First-principles data

orthorhombic hafnium zirconium vanadium nitride HfZrVN3 (Imm2, no. 44), +2% biaxial strain in the (001) plane
functional: SevenNet-l3i5 (machine-learned potential)
energy relative to the unstrained cell: 10.77 meV/atom
mean in-plane stress, positive in tension: 7.670 GPa

Ge9Si (I-4m2), +2.4% biaxial strain in the (001) plane, other dimensions held
functional: PET-OMat-S (machine-learned potential)
energy relative to the unstrained cell: 11.05 meV/atom
mean in-plane stress, positive in tension: 2.960 GPa